First-principles data

We ran DFT-HSE06 on Ca on Zr's site next to Si on Zr's site in monoclinic ZrO2 (P21/c) (charge -1, spin 1/2, about C1 symmetry, nucleus: Zr with 7 O at 2.07 to 2.26 Å, 2.26 Å from the atom with the most spin) (remark: this charge is never the stable one; the isotropic part lacks core polarization) and found that its axial hyperfine parameter b of ⁹¹Zr (defined by A∥ = a + 2b) is -0.43 MHz. We ran PBEsol on HSE06 geometries on a pair made of aluminum replacing zirconium and fluorine replacing oxygen in HfZrO₄ (Pc) (polar orthorhombic phase, Hf and Zr in alternate (001) planes, charge +1, spin 1/2, on the O site with 2 Hf and 1 Zr at a mean 2.11 Å, about C1 symmetry, nucleus: Zr with 7 O at 2.08 to 2.26 Å, 3.6 Å from the atom with the most spin) (remark: a lower, rearranged state exists; the isotropic part lacks core polarization) and found that its axial hyperfine parameter b of ⁹¹Zr (defined by A∥ = a + 2b) is -0.33 MHz. We ran PBEsol on HSE06 geometries on a pair made of zirconium replacing hafnium and the oxygen self-interstitial in ferroelectric orthorhombic HfO₂ (charge +1, spin 1/2, about C1 symmetry, nucleus: Zr with 8 O at 2.05 to 2.30 Å, part of the defect, 2.2 Å from the atom with the most spin) (remark: this charge is never the stable one; the electron may be partly the host's own; the isotropic part lacks core polarization) and found that its axial hyperfine parameter b of ⁹¹Zr (defined by A∥ = a + 2b) is 0.39 MHz. We ran PBEsol on HSE06 geometries on Zr on La's site next to interstitial O in hexagonal La2O3 (P-3m1) (charge +2, spin 1/2, about C1 symmetry, nucleus: Zr with 6 O at 2.05 to 2.33 Å, part of the defect, 2.33 Å from the atom with the most spin) (remark: the isotropic part lacks core polarization) and found that its axial hyperfine parameter b of ⁹¹Zr (defined by A∥ = a + 2b) is 0.27 MHz.